Calculations on MnP-type platinum monogermanide (-0.75% isotropic strain within the (100) plane) with r²SCAN yield a longest distance from Ge to its first shell of neighbours of 2.683 Å and a strain normal to the (100) plane of 0.850 %. Calculations on orthorhombic ordered ScSi0.5Ge0.5 (Amm2) with r²SCAN yield a longest distance from Ge to its first shell of neighbours of 2.987 Å. Calculations on monoclinic ordered Sn0.5Ge1.5C (Cm) (under 8 GPa) with r²SCAN yield a longest distance from Ge to its first shell of neighbours of 2.016 Å and a change in volume of -6.604 %. With r²SCAN, we obtain for orthorhombic Ti2GaGe3 (Amm2) (+0.8% isotropic strain within the (001) plane) a longest distance from Ge to its first shell of neighbours of 3.220 Å and a strain normal to the (001) plane of -0.457 %.